Task: estimate the DFT-r2SCAN result for tetragonal La<sub>2</sub>Pd<sub>4</sub>AuSn<sub>3</sub> (P-4m2).
Answer: absolute value of the nuclear quadrupole coupling constant of gold 211 MHz and highest nuclear quadrupole resonance frequency of gold 106 MHz

Task: estimate the DFT-r2SCAN result for monoclinic La<sub>2</sub>Ir<sub>2</sub>Al (C2/c).
Answer: absolute value of the nuclear quadrupole coupling constant of iridium 717 MHz and highest nuclear quadrupole resonance frequency of iridium 399 MHz

Task: estimate the DFT-r2SCAN result for Ca2CoRh2Ir2B4 (Fmmm).
Answer: absolute value of the nuclear quadrupole coupling constant of iridium 339 MHz and highest nuclear quadrupole resonance frequency of iridium 171 MHz

Task: estimate the DFT-r2SCAN result for tetragonal SrIr<sub>4</sub>Si<sub>3</sub> (P4/mmm).
Answer: absolute value of the nuclear quadrupole coupling constant of iridium 119 MHz and highest nuclear quadrupole resonance frequency of iridium 59.7 MHz

Q: What does DFT-r2SCAN give for hexagonal BaIr<sub>3</sub>Sn<sub>2</sub> (P6/mmm)?
A: The absolute value of the nuclear quadrupole coupling constant of iridium is 90.0 MHz and the highest nuclear quadrupole resonance frequency of iridium is 45.0 MHz.

Q: What does DFT-r2SCAN give for orthorhombic LiYb<sub>4</sub>AuO<sub>8</sub> (Cmmm)?
A: The absolute value of the nuclear quadrupole coupling constant of gold is 397 MHz and the highest nuclear quadrupole resonance frequency of gold is 198 MHz.

Task: estimate the DFT-r2SCAN result for orthorhombic Sc<sub>8</sub>Ru<sub>2</sub>Au (Imm2).
Answer: absolute value of the nuclear quadrupole coupling constant of gold 145 MHz and highest nuclear quadrupole resonance frequency of gold 72.8 MHz

Task: estimate the DFT-r2SCAN result for CaLa6Mg (C2/m).
Answer: absolute value of the nuclear quadrupole coupling constant of magnesium 0.734 MHz and highest nuclear quadrupole resonance frequency of magnesium 0.202 MHz

Task: estimate the DFT-r2SCAN result for BaSr2Zn2 (C2/m).
Answer: absolute value of the nuclear quadrupole coupling constant of strontium 21.4 MHz and highest nuclear quadrupole resonance frequency of strontium 3.30 MHz

Task: estimate the DFT-r2SCAN result for monoclinic ordered Mg<sub>0.5</sub>Zn<sub>0.5</sub>Ir (C2/m).
Answer: absolute value of the nuclear quadrupole coupling constant of iridium 109 MHz and highest nuclear quadrupole resonance frequency of iridium 54.6 MHz

Task: estimate the DFT-r2SCAN result for Mg2Ir2Al3 (C2/m).
Answer: absolute value of the nuclear quadrupole coupling constant of iridium 446 MHz and highest nuclear quadrupole resonance frequency of iridium 228 MHz

Q: What does r2SCAN+rVV10 give for orthorhombic Tl<sub>2</sub>CuHgBr<sub>5</sub> (Cmc2<sub>1</sub>)?
A: The absolute value of the nuclear quadrupole coupling constant of mercury is 80.8 MHz and the highest nuclear quadrupole resonance frequency of mercury is 42.6 MHz.